Simulation summary

1. InGaZnO₄ in the amorphous state, In atom (bonded to 6 O; 3.68 Å from the defect) at interstitial H (charge -1; as a hydroxyl; nearest metals Zn at 2.4 Å, Zn at 2.5 Å, Ga at 2.5 Å, Ga at 2.5 Å and In at 2.8 Å): DFT-r2SCAN (remark: such values missed their lab check, which had only other elements; a learned potential made the glass; metals trap two of the electrons, and in HSE06 such forms are almost never as stable as charge +1) ¹¹⁵In NQCC (C_Q) -86 MHz, EFG asymmetry parameter η 0.55